{"formula": "wet-etch reaction in which aqueous F⁻ breaks the Si-Si bond of silicon modeled as a Si(SiH3)2F-SiH3 cluster", "case": "3 further explicit waters, etchant at 1 mol/L, associative path", "xc": "PBE0-D3(BJ)/SMD//B3LYP-D4", "remark": "this method missed its lab check", "ΔG‡ at 25 °C (maximum rise in G from the reactants or any prior minimum) [kJ mol⁻¹]": 83.8, "log10 of the reaction rate per bond in 1/s from the Eyring equation at 25 °C with 1 M etchant": -1.9}
{"formula": "aqueous cleavage of the Si-H bond of Si(OSiH3)3-H (a cluster model of silicon's native oxide) by water", "case": "3 further explicit waters, in pure water, associative path", "xc": "ωB97M-V/SMD//B3LYP-D4", "remark": "this method missed its lab check", "ΔG‡ at 25 °C (maximum rise in G from the reactants or any prior minimum) [kJ mol⁻¹]": 112.4, "log10 of the reaction rate per bond in 1/s from the Eyring equation for pure water at 25 °C": -6.9}
{"formula": "Ge-Ge bond cleavage by HF in the germanium cluster model Ge(OH)3-GeH3 in water", "case": "3 further explicit waters, etchant at 1 mol/L, associative path", "xc": "LC-ωPBE-D3(BJ)/SMD//B3LYP-D4", "remark": "this method missed its lab check; ωB97M-V's barriers for Ge and SiGe are far above those from measured etch rates", "ΔG‡ at 25 °C (maximum rise in G from the reactants or any prior minimum) [kJ mol⁻¹]": 171.1, "log10 of the reaction rate per bond in 1/s from the Eyring equation at 25 °C with 1 M etchant": -17.2}
{"formula": "aqueous cleavage of the Si-O bond of Si(CH2NH2)(OH)2-OSiH3 (a cluster model of a low-k film or a silane's monolayer) by HF", "case": "3 further explicit waters, etchant at 1 mol/L, associative path", "xc": "ωB97M-V/SMD//B3LYP-D4", "remark": "this method missed its lab check", "ΔG‡ at 25 °C (maximum rise in G from the reactants or any prior minimum) [kJ mol⁻¹]": 47.4, "log10 of the reaction rate per bond in 1/s from the Eyring equation at 25 °C with 1 M etchant": 4.5}
{"formula": "the aqueous cleavage of the Si-N bond of Si(NH2)F2-N(SiH3)2 (a cluster model of silicon nitride) by water (helped by H3PO4)", "case": "3 further explicit waters, etchant at 1 mol/L, an alternative to the lowest path found, associative path", "xc": "PBE0-D3(BJ)/SMD//B3LYP-D4", "remark": "this method missed its lab check; ωB97M-V's Si-N barriers are far below those from measured etch rates", "ΔG‡ at 25 °C (maximum rise in G from the reactants or any prior minimum) [kJ mol⁻¹]": 54.4}
{"formula": "the aqueous oxidation of the Si-Si bond of Si(SiH3)2(OH)-SiH3 (a cluster model of silicon) by H2O2 with HCl", "case": "3 further explicit waters, etchant at 1 mol/L, its parts already together, multistep oxidation", "xc": "PBE0-D3(BJ)/SMD//B3LYP-D4", "remark": "this method missed its lab check", "ΔG‡ at 25 °C (maximum rise in G from the reactants or any prior minimum) [kJ mol⁻¹]": 102.9, "log10 of the Eyring rate constant per bond (s⁻¹) at 25 °C and 1 M preassociated etchant": -5.2}
{"formula": "aqueous cleavage of the Si-Si bond of Si(OSiH3)2(SiH3)-SiH3 (a cluster model of silicon under its native oxide) by HF", "case": "3 further explicit waters, etchant at 1 mol/L, an alternative to the lowest path found, associative path", "xc": "LC-ωPBE-D3(BJ)/SMD//B3LYP-D4", "remark": "this method missed its lab check", "ΔG‡ at 25 °C (maximum rise in G from the reactants or any prior minimum) [kJ mol⁻¹]": 101.2}
{"formula": "the aqueous oxidation of the Si-Si bond of Si(OH)-Si under the dimer of a nine-atom cage cut from Si(100) and capped with H (a cluster model of silicon) by peracetic acid", "case": "3 further explicit waters, etchant at 1 mol/L, an alternative to the lowest path found, one-step oxidation", "xc": "LC-ωPBE-D3(BJ)/SMD//B3LYP-D4", "remark": "this method missed its lab check", "ΔG‡ at 25 °C (maximum rise in G from the reactants or any prior minimum) [kJ mol⁻¹]": 97.0}
{"formula": "aqueous cleavage of the Ge-Ge bond of Ge(GeH3)(OH)2-GeH3 (a cluster model of germanium) by acid hydrolysis with H3O⁺", "case": "3 further explicit waters, etchant at 1 mol/L, direct path with no adduct", "xc": "r²SCAN-D4/SMD//B3LYP-D4", "remark": "this method missed its lab check; probably too high, as the hydronium must stay beside the bond; ωB97M-V's barriers for Ge and SiGe are far above those from measured etch rates", "ΔG‡ at 25 °C (maximum rise in G from the reactants or any prior minimum) [kJ mol⁻¹]": 166.2, "log10 of the reaction rate per bond in 1/s from the Eyring equation at 25 °C with 1 M etchant": -16.3}
{"formula": "aqueous oxidation of the Si-H bond of Si(NH2)3-H (a cluster model of hydrogen-rich nitride or polysilazane) by peracetic acid", "case": "3 further explicit waters, etchant at 1 mol/L, multistep oxidation", "xc": "ωB97M-V/C-PCM//B3LYP-D4", "remark": "this method missed its lab check; probably overstates the barrier, as another protonated group would leave first", "ΔG‡ at 25 °C (maximum rise in G from the reactants or any prior minimum) [kJ mol⁻¹]": 56.4, "log10 of the reaction rate per bond in 1/s from the Eyring equation at 25 °C with 1 M etchant": 2.9}
{"formula": "aqueous cleavage of the Si-O bond of Si(CH3)3-OSi(OH)3 (a cluster model of a silylated oxide or low-k film) by HF with HCl", "case": "3 further explicit waters, etchant at 1 mol/L, its parts already together, direct path with no adduct", "xc": "ωB97M-V/SMD//B3LYP-D4", "remark": "this method missed its lab check", "ΔG‡ at 25 °C (maximum rise in G from the reactants or any prior minimum) [kJ mol⁻¹]": 87.3, "log10 of the Eyring rate constant per bond (s⁻¹) at 25 °C and 1 M preassociated etchant": -2.5}
{"formula": "the aqueous cleavage of the Si-O bond of Si(OSiH3)3-OH (a cluster model of SiO2) by two HF", "case": "3 further explicit waters, etchant at 1 mol/L, its parts already together, an alternative to the lowest path found, associative path", "xc": "LC-ωPBE-D3(BJ)/SMD//B3LYP-D4", "remark": "this method missed its lab check", "ΔG‡ at 25 °C (maximum rise in G from the reactants or any prior minimum) [kJ mol⁻¹]": 70.7}
{"formula": "Si–O bond cleavage in Si(OSiH3)F2-OSiH3 (a cluster model of SiO2) by HF in aqueous solution", "case": "4 further explicit waters, etchant at 1 mol/L, associative path", "xc": "PBE0-D3(BJ)/SMD//B3LYP-D4", "remark": "this method missed its lab check", "ΔG‡ at 25 °C (maximum rise in G from the reactants or any prior minimum) [kJ mol⁻¹]": 53.1, "log10 of the reaction rate per bond in 1/s from the Eyring equation at 25 °C with 1 M etchant": 3.5}
{"formula": "silicon–hydrogen bond hydrolysis by liquid water for silicon modeled as a SiH(SiH3)2-H cluster", "case": "no further explicit waters, etchant at 1 mol/L, direct path with no adduct", "xc": "DLPNO-CCSD(T)/CBS//B3LYP-D4 plus ωB97M-V/SMD solvation", "remark": "this method missed its lab check", "ΔG‡ at 25 °C (maximum rise in G from the reactants or any prior minimum) [kJ mol⁻¹]": 192.8, "log10 of the reaction rate per bond in 1/s from the Eyring equation for pure water at 25 °C": -21.0}
{"formula": "aqueous cleavage of the Zn-O bond of Zn(OH)(H2O)2-OSn(OH)3 (a cluster model of an oxide of In, Ga, Zn or Sn, such as IGZO or ITO) by HF with H3O⁺", "case": "3 further explicit waters, etchant at 1 mol/L, its parts already together, a path on which the metal first binds the new group", "xc": "LC-ωPBE-D3(BJ)/SMD//B3LYP-D4", "remark": "this method missed its lab check; the metal has fewer neighbors than in many solids, so may react far more easily than its film; the metal may hold too few waters; ωB97M-V's barriers on metals are below measured ones; forms with a further bridge, which can be much lower, were left out", "ΔG‡ at 25 °C (maximum rise in G from the reactants or any prior minimum) [kJ mol⁻¹]": 17.0, "log10 of the Eyring rate constant per bond (s⁻¹) at 25 °C and 1 M preassociated etchant": 9.8}
{"formula": "HF2⁻ pathway for Si–O cleavage of the SiO_xN_y model cluster Si(OSiH3)2(NH2)-OSiH3 in water", "case": "3 further explicit waters, etchant at 1 mol/L, associative path", "xc": "ωB97M-V/SMD//B3LYP-D4", "remark": "this method missed its lab check; probably overstates the barrier, as another protonated group would leave first", "ΔG‡ at 25 °C (maximum rise in G from the reactants or any prior minimum) [kJ mol⁻¹]": 73.7, "log10 of the reaction rate per bond in 1/s from the Eyring equation at 25 °C with 1 M etchant": -0.1}
{"formula": "hydrolytic cleavage of the Si–H bond in Si(OH)2F-H in liquid water", "case": "3 further explicit waters, in pure water, associative path", "xc": "ωB97M-V/SMD//B3LYP-D4", "remark": "this method missed its lab check", "ΔG‡ at 25 °C (maximum rise in G from the reactants or any prior minimum) [kJ mol⁻¹]": 85.8, "log10 of the reaction rate per bond in 1/s from the Eyring equation for pure water at 25 °C": -2.2}
{"formula": "H3O⁺-assisted Si–O bond cleavage by HF in the low-k organosilicate cluster model Si(CH3)2(OH)-OSiH3 in aqueous solution", "case": "3 further explicit waters, etchant at 1 mol/L, its parts already together, direct path with no adduct", "xc": "LC-ωPBE-D3(BJ)/SMD//B3LYP-D4", "remark": "this method missed its lab check", "ΔG‡ at 25 °C (maximum rise in G from the reactants or any prior minimum) [kJ mol⁻¹]": 84.4, "log10 of the Eyring rate constant per bond (s⁻¹) at 25 °C and 1 M preassociated etchant": -2.0}
{"formula": "the aqueous cleavage of the P-O bond of PO(OH)2-OPO(OH)2 (a cluster model of phosphosilicate glass) by acid hydrolysis with H3O⁺", "case": "3 further explicit waters, etchant at 1 mol/L, associative path", "xc": "LC-ωPBE-D3(BJ)/SMD//B3LYP-D4", "remark": "this method missed its lab check; probably too high, as the hydronium must stay beside the bond", "ΔG‡ at 25 °C (maximum rise in G from the reactants or any prior minimum) [kJ mol⁻¹]": 83.5, "log10 of the reaction rate per bond in 1/s from the Eyring equation at 25 °C with 1 M etchant": -1.8}
{"formula": "the aqueous oxidation of the Si-Si bond of Si(SiH3)2(OH)-SiH3 (a cluster model of silicon) by Br2", "case": "3 further explicit waters, etchant at 1 mol/L, one-step oxidation", "xc": "PBE0-D3(BJ)/SMD//B3LYP-D4", "remark": "this method missed its lab check", "ΔG‡ at 25 °C (maximum rise in G from the reactants or any prior minimum) [kJ mol⁻¹]": 51.5, "log10 of the reaction rate per bond in 1/s from the Eyring equation at 25 °C with 1 M etchant": 3.8}
{"formula": "oxidation of the Si-Si bond in the silicon cluster model Si(SiH3)F2-SiH3 by aqueous H2O2/NH3", "case": "3 further explicit waters, etchant at 1 mol/L, its parts already together, multistep oxidation", "xc": "PBE0-D3(BJ)/SMD//B3LYP-D4", "remark": "this method missed its lab check", "ΔG‡ at 25 °C (maximum rise in G from the reactants or any prior minimum) [kJ mol⁻¹]": 24.7, "log10 of the Eyring rate constant per bond (s⁻¹) at 25 °C and 1 M preassociated etchant": 8.5}
{"formula": "the aqueous oxidation of the Si-Si bond of Si(SiH3)F2-SiH3 (a cluster model of silicon) by peracetic acid", "case": "3 further explicit waters, etchant at 1 mol/L, multistep oxidation", "xc": "PBE0-D3(BJ)/SMD//B3LYP-D4", "remark": "this method missed its lab check", "ΔG‡ at 25 °C (maximum rise in G from the reactants or any prior minimum) [kJ mol⁻¹]": 45.7, "log10 of the reaction rate per bond in 1/s from the Eyring equation at 25 °C with 1 M etchant": 4.8}
{"formula": "wet-etch reaction in which aqueous F⁻ breaks the Si-Si bond of silicon modeled as a Si(OH)3-SiH3 cluster", "case": "4 further explicit waters, etchant at 1 mol/L, associative path", "xc": "r²SCAN-D4/SMD//B3LYP-D4", "remark": "this method missed its lab check", "ΔG‡ at 25 °C (maximum rise in G from the reactants or any prior minimum) [kJ mol⁻¹]": 40.8, "log10 of the reaction rate per bond in 1/s from the Eyring equation at 25 °C with 1 M etchant": 5.6}
{"formula": "aqueous cleavage of the Zn-O bond of Zn(OH)(H2O)2-OZn(OH)(H2O)2 (a cluster model of an oxide of In, Ga, Zn or Sn, such as IGZO or ITO) by two HF", "case": "3 further explicit waters, etchant at 1 mol/L, its parts already together, a path on which the metal first binds the new group", "xc": "ωB97M-V/C-PCM//B3LYP-D4", "remark": "this method missed its lab check; the metal has fewer neighbors than in many solids, so may react far more easily than its film; the metal may hold too few waters; ωB97M-V's barriers on metals are below measured ones; forms with a further bridge, which can be much lower, were left out", "ΔG‡ at 25 °C (maximum rise in G from the reactants or any prior on- or off-path minimum) [kJ mol⁻¹]": 37.8, "log10 of the Eyring rate constant per bond (s⁻¹) at 25 °C and 1 M preassociated etchant": 6.2}